DFT results

r2SCAN predicts that AgAuY (space group I4mm) has an interband ε2 (3 eV) of 10 and an interband ε2 (5 eV) of 6.6.
r2SCAN+U gives Na3MnCl6 (space group P21/c) a net moment of 0.40 μB/atom.